DFT results

r2SCAN predicts that Y3Ni2Ga4 (C2/m) has an elastic constant C46 of -2.0 GPa. r2SCAN gives CaYPd4Sn2 (P-6m2) a small-sphere absorption in water over the 400–700 nm range of 29 μm²/μm³ and a small-sphere absorption in water over the 700–1350 nm range of 6.9 μm²/μm³. r2SCAN gives ZrPtP (P-6m2) a formation enthalpy of -1.2 eV/atom. r2SCAN gives FePdO4 (I41md) a mean combined spin moment of each Fe atom and the polarization it induces of 3.98 μ_B. r2SCAN predicts that Ta3Ru2Rh (P4/mmm) has a real part ε_1 of the complex permittivity for 633 nm light of 7.6 and an imaginary part of the relative permittivity at 633 nm of 25. r2SCAN+rVV10 predicts that TaNb2VSe8 (R3m) has a bulk modulus K of 45 GPa. r2SCAN predicts that Y2NiGa10 (I4/mmm) has a CIELAB lightness of 84, an a* (CIELAB colour) of -2, a CIELAB b* (+ yellow, − blue) of 1 and a metric chroma C*_ab of 2. r2SCAN predicts that KMoO2(PO4) (Fddd) has a conduction-band effective mass of 4.80 m0. r2SCAN gives Ca4InBi (P4/mmm) a DOS at the Fermi level of 0.069 per eV per atom. r2SCAN predicts that FePt6In (P4/mmm) has a mean Bader charge on iron atoms of 1.08 e, a mean Bader charge on platinum atoms of -0.37 e and a mean Bader charge on indium atoms of 1.12 e. r2SCAN gives Ag3Zn3Ga2 (C2/m) a real part ε_1 of the complex permittivity for 633 nm light of -23 and an imaginary part of the relative permittivity at 633 nm of 21. HSE06 predicts that Sr5SnTe6 (C2/m) has a calculated direct gap E_g^dir of 2.74 eV, a calculated E_g (with SOC) of 2.38 eV and a calculated minimum direct band gap with spin-orbit coupling of 2.67 eV.